Calculated properties

Crystal; Space group; Method; Remark; Hole effective mass mh* harmonically averaged over directions [m₀]
tetragonal Li2BeGeSe4; I-4; DFT-r2SCAN; -; 0.482
orthorhombic Sc2B3N5; Imm2; TASK; doubtful: the gap is so narrow that the bands may be inverted; 0.615